Simulation summary

At the r2SCAN meta-GGA level, the (010) facet of Ti3ScN4 in Cmmm shows a surface energy of 1.45 J/m2.
According to r²SCAN+rVV10, LaTeI in Pnma has a volume of 38.6 Å³/atom.
According to r2SCAN meta-GGA, ilmenite nickel titanium oxide in R-3 has a mean surface energy of the equilibrium shape of 1.23 J/m², a flatness of the equilibrium shape of 1.42, an elongation of the equilibrium shape of 1, a sphericity of the equilibrium shape of 0.92 and a formation energy of a 5 nm particle of -2.376 eV per atom.
According to the study of doping limits (r²SCAN+rVV10, against HSE06's band edges), Hg4MgTeSe4 in I-4 has a p-type doping limit above the valence-band top of 0.07 eV and a n-type doping limit below the conduction-band bottom of -0.56 eV.
At the r2SCAN meta-GGA level, CoAl3O6 in Pc shows a theoretical band gap of 1.94 eV.
At the r²SCAN+U level, FeTlO3 in Pnma shows a bulk modulus of 182 GPa.
At the HSE06 hybrid DFT level, W2GdTlO8 in I-4 shows a theoretical band gap of 3.00 eV.
According to r²SCAN+rVV10, against HSE06's band edges, a Ge dopant on an As site (Ge_As) in Al6As4S3 in Cmc2_1 has a dopant acceptor level above the valence-band top of 0.76 eV and a defect's deepest level, from the nearer band edge of 0.76 eV.
At the HSE06 hybrid DFT level, Zr2N2Po in C2/c shows a theoretical band gap of 0.92 eV.
At the r2SCAN meta-GGA level, the (001) facet of Cu14Ni15HfH16 in P4 shows an adsorption energy of whole H2 in r2SCAN of -0.30 eV.
At the r²SCANh level, Ge6Si6PoS23 in P1 shows a theoretical band gap of 2.50 eV.
At the r²SCAN+rVV10 level, ZrYGe2 in Cmcm shows a density of 6.57 g/cm³, an energy above competing phases of 73 meV/atom, a cohesive energy of 5.50 eV/atom and a states at Fermi level of 0.48 per eV per atom.
According to r²SCAN+rVV10, Rb4K4Hg3CdTe4 in P4mm has a shear modulus of 10 GPa and a Young's modulus of 25 GPa.
At the r²SCAN+rVV10 level, Th2SiTe2 in R-3m shows an energy of formation of -1.04 eV/atom.
At the r²SCAN+rVV10 level, magnesium difluoride in P2/m shows a density of 3.10 g/cm³, an energy above competing phases of 106 meV/atom and a cohesive energy of 4.96 eV/atom. Experiment gives MgF2 (P42/mnm) a cohesive energy of 352 kcal/mol, or 5.088 eV per atom. Experiment gives MgF2 (sellaite, P42/mnm) a density of 3.148 g/cm³.
According to r2SCAN meta-GGA, NbMnCo3Te4 in Cm has a theoretical band gap of 0.20 eV.